tetragonal BF3 in #92 by r²SCAN+rVV10 => magnetization M 0.00 μB/atom
cubic LiCdIn3Bi4 in #215 by r²SCAN+rVV10 => magnetization M 0.00 μB/atom
rhombohedral CrRu2Rh2 in #166, double counting: fixed, bands: pbesol, kelvin: 600 by PBEsol+DMFT at 600 K with a fixed double counting => share of the density of states projected onto magnetic ions at the poorer gap edge in dynamical mean-field theory (0 if there is no gap or a wide band sets it) 0.00 %
tetragonal Co4PtZn4 in #139 by DFT (r2SCAN) => volume 12.6 Å3/atom
Zn4FeScO7 in P63/mmc by r²SCAN+U => volume 11.6 Å3/atom
tetragonal BaHgO2 in #140, (112)-oriented surface by DFT (r2SCAN) => specific surface energy 0.40 J/m^2
monoclinic CaAg2HfO4 in #13 by DFT (r2SCAN) => volume 15.3 Å3/atom
hexagonal Zr6MnSb2 in #189 by DFT (r2SCAN) => bulk modulus B0 108 GPa
monoclinic Sn2VO3(BO3) in #14 by r²SCAN+rVV10 (remark: the magnetic order is undecided) => magnetization M 0.19 μB/atom
orthorhombic TaMoO4 in #65 by DFT (r2SCAN) => formation enthalpy -2.52 eV/atom
triclinic MnCu4C2S2 in #2 by r²SCAN+rVV10 => cohesive energy 4.87 eV/atom, N(EF) 0.251 per eV per atom
orthorhombic KSrRhNbO6 in #70, (001)-oriented surface by DFT-PBEsol => specific surface energy 0.99 J/m^2
ZrTiO2 in P-6 by DFT (r2SCAN) => crystal density 6.06 g/cm3, energy relative to the most stable decomposition products 60 meV per atom, cohesive energy 6.83 eV/atom, N(EF) 0.05 per eV per atom
monoclinic Co3TiS5 in #12 by r²SCAN+rVV10 => volume 15.1 Å3/atom
tetragonal Mn4Al2B4O12Te in #121, transition: Néel by r²SCAN+U fit to orders, Monte Carlo => T_N from exchange constants fitted to spin-configuration energies 16 K
orthorhombic GeAs2S5 in #52 by r²SCAN+rVV10 => magnetization M 0.00 μB/atom